Computed values

At the r2SCAN level, BaO3Te [P2_1/m, monoclinic] shows an electronic permittivity of 3.64, an ionic permittivity of 9.45, a refractive index of 1.91, a birefringence of 0.154, a reflectance below the gap of 0.098 and an electronic polarisability of 10.5 Å³ per formula unit.